## AlIn₃N₆Sc₂ [P2/m, No. 10]
DFT (r2SCAN) results
avg. distance from Sc to its 6 NNs: 2.310 Å
avg. distance from In to its 6 NNs: 2.267 Å